Calculated properties

compound  symmetry  method  absorption of a small sphere in water (400 to 700 nm) [μm²/μm³]  absorption of a small sphere in water (700 to 1350 nm) [μm²/μm³]
Co3ZnIn2  P4/mmm, no. 123  r²SCAN  15  5.0
Mg4Ir7As6  Im-3m, no. 229  r²SCAN  12  5.5
Mg2Pd5InSi2  P4/mbm, no. 127  r²SCAN  24  5.5
Ta2WAu  Cmmm, no. 65  r²SCAN  13  3.9
LaY2SnC  P4/mmm  r²SCAN  13  6.4
VMoGaC  P-6m2, no. 187  r²SCAN  11  6.2
SrZn3In  I4mm, no. 107  r²SCAN  22  5.0
Zr6NbAu5  Cmmm, no. 65  r²SCAN  20  5.0
ScHfAg6  Pmm2, no. 25  r²SCAN  23  6.0
TiCuAuAl  F-43m, no. 216  r²SCAN  13  6.7
LaInAl  P-6m2, no. 187  r²SCAN  15  5.3
Hf3Pd2Ga4  C2/m, no. 12  r²SCAN  14  5.1
ScTiCoRh  P4mm, no. 99  r²SCAN  11  6.0
ZrNi4B4  P42/nmc, no. 137  r²SCAN  18  5.8
U2N2S  P-3m1  r²SCAN  11  7.6
CaNi2Si2  P4/nmm, no. 129  r²SCAN  28  5.6
Sc4BiPTe2  P2/m, no. 10  r²SCAN  13  7.1
SrLaZnGa  F-43m, no. 216  r²SCAN  23  5.9
Zr9O2N4  P-3c1, no. 165  r²SCAN  17  5.8
Y2RhP  Amm2, no. 38  r²SCAN  14  5.4
La2In3Ge3  Pmmm, no. 47  r²SCAN  15  3.1
YCoBC  P4/nmm, no. 129  r²SCAN  19  6.5
Ca2PdGa5  Cmcm, no. 63  r²SCAN  14  3.9
Y2RhGa2  C2/m, no. 12  r²SCAN  21  5.9